First-principles data

[r²SCAN+rVV10] Pnnm Ti2Se(010) on Fm-3m Ac(111): work of separation (WoS) = 2.03 J/m2, closest atomic contact across the interface = 3.03 angstrom